First-principles data

According to transition-state theory on rev-vdW-DF2//r²SCAN+rVV10, the reaction BH2* → BH* + H* (decomposition of an adsorbed fragment; the group's H moves to a surface Si atom that is two bonds from its site) at two neighbouring atoms of a step's edge (Si-BH2 and bare Si) on 4H-polytype SiC, (000-1) surface with bilayer steps, remaining dangling bonds terminated by H (2.62 nm² slab cell) (remark: r2SCAN+rVV10 missed its lab check on barriers; a higher saddle may lie on the way) has a log₁₀ of the first-order rate constant for barrier crossing at 1100 °C, in s⁻¹ of 10.0, a log₁₀ of the first-order rate constant for barrier crossing at 1350 °C, in s⁻¹ of 10.4 and a log₁₀ of the first-order rate constant for barrier crossing at 1600 °C, in s⁻¹ of 10.7.
According to transition-state theory on HSE06-D3(BJ)//r²SCAN+rVV10 with a ωB97M-V cluster correction, the etch step (*Ge)2(*GeH)GeF + HF(g) + H2O(g) → (*Ge)2GeF2 + *GeH2 + H2O(g) (HF breaking the Ge-Ge dimer bond, with H2O as the proton's relay) on Ge(100)-(2×1), with one H on each dimer atom (1.28 nm² cell) (remark: r2SCAN+rVV10 missed its lab check on barriers) has a base-10 logarithm of the first-order rate constant in s⁻¹ for reaction of the adsorbed reactant at 25 °C of -11.4, a base-10 logarithm of the first-order rate constant in s⁻¹ for reaction of the adsorbed reactant at 250 °C of -1.3 and a base-10 logarithm of the first-order rate constant in s⁻¹ for reaction of the adsorbed reactant at 600 °C of 4.1.